Q: What does HSE06-D3(BJ)//r²SCAN+rVV10 give for the reaction Zr* + 4 F* + 4 CH3OH(g) → Zr vacancy + Zr(OCH3)4(g) + 4 HF(g) at a top Zr atom (originally bonded to 6 F) on amorphous ZrF4 (1.39 nm² cell) (remark: r2SCAN+rVV10 missed its lab check on which materials etch; one site of one small amorphous model)?
A: The ΔE_rxn per atom removed (overall reaction) is 4.47 eV.